Computed values

## Ca<sub>2</sub>AlSbO<sub>6</sub> in #14, calculated at 300 K
DFT-r2SCAN results
κ<sub>L</sub> ∥ a (within one 100 nm grain): 5.2 W/mK
phonon thermal conductivity in the b direction inside one 100 nm grain: 5.1 W/mK
lattice thermal conductivity along the c axis within a single 100 nm grain: 5.4 W/mK

## Ag2ScAlTe4 in I-4
r²SCAN+rVV10 results
c<sub>v</sub> at 298 K: 0.238 J/g·K

## MgNiO<sub>2</sub> in #123
r²SCAN+U results
mean onsite force constant of the magnesium atoms: 185 N/m
mean onsite force constant of the nickel atoms: 211 N/m
mean onsite force constant of the oxygen atoms: 191 N/m

## AgGa<sub>5</sub>Se<sub>4</sub>S<sub>4</sub> in #111
DFT-r2SCAN results
remark: without LO-TO splitting
highest optical phonon frequency at Γ: 361 cm-1

## MgHgZn2Se4 in I-42m
r²SCAN+rVV10 results
temperature derivative of thermal pressure in the a direction at 300 K: 0.98 MPa/K
thermal pressure coefficient along the b axis at 300 K: 0.98 MPa/K
∂P<sub>c</sub>/∂T at constant strain at 300 K: 1.0 MPa/K

## Ca3TeS2 in P-3m1
HSE06 + spin-orbit coupling results
Seebeck coefficient S (undoped, DOS scattering, 900 K): -50 μV/K

## Ba2SrCaS4 in P2/m, at 300 K
r²SCAN+rVV10 results
median phonon MFP for thermal transport: 72 nm
median group velocity v<sub>g</sub> of the heat carriers: 2.4 km/s
median τ of heat-carrying phonons: 25 ps

## MgGaAlS<sub>4</sub> in #82
DFT-r2SCAN results
calculated bandgap: 3.65 eV

## Ga<sub>2</sub>Al<sub>3</sub>O<sub>8</sub> in #12
DFT-r2SCAN results
remark: may be too low, without LO-TO splitting
maximum phonon frequency: 786 cm-1

## VB<sub>2</sub>O<sub>4</sub> in #15, calculated at 300 K
r²SCAN+U results
cubic anharmonic force as a percentage of the harmonic force at classical thermal displacements: 11
four-phonon share of heat-carrying phonon scattering in per cent: 2
tunnelling contribution as a percentage of thermal conductivity: 1

## inverse spinel Zn<sub>2</sub>SnO<sub>4</sub> in #74
r²SCAN + spin-orbit coupling results
undoped electrical conductivity over relaxation time along the a axis at 900 K: 0.00081 ×10¹⁸ per Ω m s
undoped conductivity σ along lattice vector b divided by scattering time τ at 900 K: 0.00065 ×10¹⁸ per Ω m s
c-axis electrical conductivity per relaxation time σ/τ of the undoped material at 900 K: 0.00065 ×10¹⁸ per Ω m s

## Bi<sub>4</sub>GeS<sub>7</sub> in #164
r²SCAN+rVV10 results
remark: has imaginary modes
largest imaginary phonon frequency: -83 cm-1
maximum phonon frequency: 274 cm-1